formula & space group & case & theory & result \\
\hline
Pb6CdSTe6 & R3m & -0.5% biaxial strain in the (0001) plane & PBEsol & average volume per atom 31.1 A^3/atom \\
C10H16N4O4 & P2_1/c & - & r²SCAN+D3(BJ) & shortest N–neighbor distance in the first coordination shell 1.032 Å; maximum first-shell bond length around nitrogen 1.154 Å \\
IrMgO6Zn2 & R3 & - & PBEsol & average volume per atom 10.5 A^3/atom \\
BiLiO6Si2 & R3 & - & r²SCAN & E_form -2.22 eV per atom \\
Pt3PdSe8 & R-3m & +5.4% shear strain between [11-20] and [0001] & r²SCAN & DOS near EF (about ±0.4 eV) 0.135 states/eV per atom \\
Hf3Pt & Pm-3n & - & SevenNet-l3i5 (machine-learned potential) & incompressibility 155 GPa \\
Al4Br6CO & R3m & - & LDA & theoretical smallest valence-to-conduction band gap at the same k-point 2.109 eV \\
CdPb3S6Sn2 & C2/m & - & PBEsol & E_form -0.52 eV per atom \\
Pb3CdSe4 & I4/mmm & at 8 GPa & HSE06 & average volume per atom 24.8 A^3/atom \\
Cs2GeSe4SnSr & Cm & - & mBJ & theoretical smallest valence-to-conduction band gap at the same k-point 1.457 eV \\
Hf5Se8Zr & P1 & +1% uniaxial strain along [001] & MVS & DOS near EF (about ±0.4 eV) 0.447 states/eV per atom \\
CBr4 & Cmc21 & - & HSE06+D3 & electron band mass 2.60 m₀ \\